Calculated properties

Mn₃CrO₆ (Ia3̄, No. 206) / DFT (r2SCAN) / energy of formation -2.19 eV per atom
Zr₂TiO₆ (P2₁/c, No. 14) / r²SCAN+rVV10 / energy of formation -3.65 eV per atom
CaMoO₃ (Pbcm, No. 57) / vdW-DF3-opt2 / energy of formation -2.59 eV per atom [experiment: CaMoO3 (Pnma): formation enthalpy -299.4 kcal/mol (298 K)]
Y₃O₄ (Fd3̄m, No. 227) / DFT (r2SCAN) / density 5.03 g/cm³ / energy above competing phases 211 meV/atom / cohesive energy 6.87 eV/atom / states at Fermi level 0.52 per eV per atom
Cs₅InTe₃ (P1, No. 1) / DFT (r2SCAN) / volume 52.8 Å³ per atom
CeY₂Fe₉ (R3̄m, No. 166) / r²SCAN with spin-orbit coupling in second variation / orbital moment of the most magnetic atom in r2SCAN 0.027 μB
SrCaAgF₅ (R3̄m, No. 166) / DFT (r2SCAN) / density 4.49 g/cm³ / energy above competing phases 44 meV/atom / cohesive energy 4.82 eV/atom
Sr4CoN3 (Pmmm) / DFT (r2SCAN) / density 4.20 g/cm³ / energy above competing phases 55 meV/atom / cohesive energy 3.92 eV/atom / states at Fermi level 0.14 per eV per atom